Calculated properties

Within r²SCAN with HSE06 band edges, ZrMo2 on Ge(111) (remark: this method failed its lab check) is found to have a ΦBn of 0.48 eV and a ΦBp of 0.18 eV.

amorphous Sn0.7La0.3O1.85 on GaN was studied in r²SCAN with hybrid band edges (remark: a learned potential made the glass; this method failed a lab check: barrier for electrons), where its CBO (Sn₀.₇La₀.₃O₁.₈₅ minus GaN) equals -0.56 eV.